Formula  Space group  Case  Method  Remark  Result  observed
ordered ZnSnAs0.5Sb1.5  C2  -  r2SCAN  -  calculated HOMO-LUMO gap 0.086 eV  -
Ga  Cmcm  (110)-oriented surface, 7.9 Å thick film  LDA  doubtful: it includes the strain energy of another functional's geometry  surface formation energy 0.57 J/m²  Ga (Cmce): mean surface energy 0.77 J/m² (293 K)
Ba3Se2Po  P-3m1  (11-20)-oriented surface, 9.5 Å thick film  PBEsol  -  E_vac − E_VBM 3.88 eV  -
CsLiTlBi  R3m  neutral Tl vacancy, 32-atom supercell, referenced to the pure elements  vdW-DF  doubtful: it includes the strain energy of another functional's geometry  ΔE_f 0.70 eV  -
LaRh2ZnSi  P4/nmm  -  AM05  -  density of electronic states g(E) within roughly 0.4 eV on either side of the Fermi level 0.453 states/eV per atom  -
CsYCdBr6  P312  neutral Br interstitial, 27-atom supercell, referenced to the pure elements  r2SCAN  -  ΔE_f 0.54 eV  -
Ir3Cu2  R-3m  -  r2SCAN  -  unit-cell edge length a 2.687 Å; unit-cell edge length c 32.00 Å; crystal density 17.52 g/cc; average nearest-neighbor distance 2.627 Å; closest atom–atom distance 2.621 Å  -
β-Li3TaO4  C2/c  Re substituting for Ta, 1 in 4  HSE06  doubtful: differences from other cells or methods may come from unequal k-meshes, smearings or other settings  largest atomic spin magnetic moment 1.026 μ_B  -
K2SiAs2  Ibam  S substituting for As, 1 in 12  PBEsol  doubtful: it relaxed to a cell whose proportions differ from the given one's by over 8%  substitutional energy -0.29 eV  -
IrRhNi2  I-4m2  Au at the Rh position, 1 in every 9 substituted  r2SCAN+SOC  -  density of electronic states g(E) within roughly 0.4 eV on either side of the Fermi level 1.298 states/eV per atom  -
Al5N4P  I-4m2  neutral Al vacancy (site 3 of 3), 50-atom cell, from the pure elements  PBEsol  -  ΔE_f 5.27 eV  -
Ca3AsP2  P-62m  Si at the As position, 1 in every 6 substituted  PBEsol+SOC  doubtful  total magnetic moment per cell 0.437 μ_B; largest atomic spin magnetic moment 0.050 μ_B  -
Ta5Mo  Cmmm  (010)-oriented surface, 20.8 Å thick film  r2SCAN  -  density of electronic states g(E) within roughly 0.2 eV on either side of the Fermi level 1.128 states/eV per atom  -
Au4In3Sn2Sb  P3m1  neutral In vacancy (site 1 of 3), 30-atom supercell, referenced to the pure elements  optB88-vdW  doubtful: it includes the strain energy of another functional's geometry  ΔE_f 0.59 eV  -
MnCrIr6  P-6m2  -  LDA (VWN)  -  magnetization M 0.27 μ_B/atom  -
Ta2Co  I4/mcm  (100) surface, 12.1 Å film  r2SCAN  -  density of electronic states g(E) within roughly 0.2 eV on either side of the Fermi level 0.969 states/eV per atom  -
ordered Cr2Mo0.5W0.5S2Se4  Cm  -  rVV10  doubtful  largest atomic spin magnetic moment 0.794 μ_B  -
Ag3CuCo2Sn2  R-3m  neutral Co vacancy, 32-atom cell, from the pure elements  PET-OMat-S (machine-learned potential)  -  ΔE_f -0.41 eV  -
Ta3V3Rh2  R32  neutral Ta vacancy, supercell size: 32 atoms  rev-vdW-DF2  -  density of electronic states g(E) within roughly 0.4 eV on either side of the Fermi level 0.980 states/eV per atom  -
Li2WO4(IV)  -  (001)-oriented surface, 12.5 Å thick film  PBEsol  -  E_vac − E_VBM 7.22 eV  -
ordered In1.5Al1.5NAs2  P3m1  Ge at the As position (site 3 of 4), 1 in every 12 substituted  TM  doubtful: it includes the strain energy of another functional's geometry  substitutional energy 1.80 eV  -
ordered Ba5As1.5P1.5  Amm2  -  PBEsol  doubtful: the cell and its end members may not have kept one structure  enthalpy of mixing ΔH_mix from the P63/mcm end members Ba5As3 and Ba5P3 2.456 meV per atom  -
Ta4CN3  P-6m2  -  PET-MAD-S 1.6 (machine-learned potential)  -  lowest zone-center optical phonon frequency (negative if imaginary) 89.50 cm-1  -
β-ZnP2  P21/c  -  LDA  doubtful: it includes the strain energy of another functional's geometry  ΔH_f -0.24 eV atom⁻¹  ZnP2 (phase not stated): formation enthalpy -0.351 eV/atom (298 K)